Calculated properties

## Si(100)-(2×1), with one H on each dimer atom, reaction Si-H* + MoO2Cl2 → Si-Cl* + MoHO2Cl (ligand's swap with surface hydrogen), 1.18 nm² cell
HSE06-D3(BJ)//r²SCAN+rVV10 with a ωB97M-V cluster correction results
remark: not checked against measurements
Ea (relative to the adsorbed state): 1.05 eV
saddle-point energy relative to the separated reactants: 0.45 eV
reverse reaction barrier relative to the adsorbed product state: 0.76 eV
effective energy barrier including the desorption step (largest climb from any state to any later state): 1.05 eV

## gas-phase dissociative electron attachment e⁻ + ZrEtCl3 → ZrEtCl2 + Cl⁻
ωB97M-V//ωB97X-D3(BJ) results
remark: not checked against measurements
thermochemical reaction threshold ΔE(0 K): 1.48 eV

## LuPtP (P-6m2, No. 187), r2SCAN structure
HSE06 + Boltzmann transport with a constant mean free path results
remark: the same calculation in r2SCAN missed its lab check; the lattice has imaginary phonons at 295 K in one or more functionals; a component's sign depends on the scattering that is assumed
low-field Hall coefficient R0 for H ∥ a at T = 295 K: -0.460 ×10⁻¹⁰ m³/C
ordinary part of the weak-field Hall coefficient at 295 K for H//c (RH < 0 if electron-like): 11.6 ×10⁻¹⁰ m³/C
directional mean of the ordinary Hall coefficient for ωcτ ≪ 1 at 295 K (RH < 0 for electrons): 3.56 ×10⁻¹⁰ m³/C

## hydroxylated α-quartz SiO2(0001) with 9.7 geminal silanols per nm², etch step (*O)2Si(OH)2 + HI(g) → (*O)2SiI(OH) + H2O(g) (HI replacing OH), 1.44 nm² cell
r²SCAN+rVV10 results
remark: the saddle covers only a later part of the step
difference in zero-point energy between the transition state and the adsorbed state (TS minus adsorbed): 0.13 eV
ZPE correction to the transition-state energy (vs. separated reactants): 0.16 eV

## amorphous In-Ga-Zn-O (In:Ga:Zn = 4:2:3), O atom (bonded to 3 Ga at 1.88 to 1.92 Å), defect-free, quenched sample 4
LAK on r²SCAN geometries results
remark: such values missed their lab check; a learned potential made the glass
¹⁷O quadrupolar coupling constant C_Q: 5.16 MHz

## RuSb (Pnma, No. 62), r2SCAN structure, axes b < a < c
PBEsol + Boltzmann transport with a constant mean free path results
remark: the same calculation in r2SCAN missed its lab check
single-band carrier concentration at 295 K from the absolute value of the mean RH: 3.74 ×10²² cm⁻³
μ_Hall/ℓ (T = 295 K, MFP ℓ in nm): 1.36 cm² V⁻¹ s⁻¹

## adlayer of Cp on Al-terminated γ-TiAl(110), 1.37 nm² cell
rev-vdW-DF2 results
Φ at 2.9 adsorbates per nm²: 4.40 eV
layer-averaged Bader charge of the adsorbates at a surface density of 2.9 nm⁻²: -0.74 e
Φ at 3.7 adsorbates per nm²: 4.26 eV
layer-averaged Bader charge of the adsorbates at a surface density of 3.7 nm⁻²: -0.73 e

## amorphous InGaZnO4, O atom (of a hydroxyl; neighbours In at 2.23 Å (which has 5 O), In at 2.28 Å (6 O), In at 2.52 Å (6 O); H at 0.974 Å; 0.97 Å from the defect) at interstitial H (charge +1; as a hydroxyl; nearest metals In at 2.4 Å, In at 2.6 Å, Ga at 2.9 Å, In at 3.0 Å and Ga at 3.1 Å), 1 eV broadening, energy scale calibrated to ZnO's measured peak
LAK with a full core hole on r²SCAN geometries results
remark: not checked against measurements; a learned potential made the glass
O K-edge absorption cross section at the 1st of 2 peaks: 1.66 Mb
absolute height of the 2nd of 2 peaks in the oxygen K-edge absorption spectrum: 0.77 Mb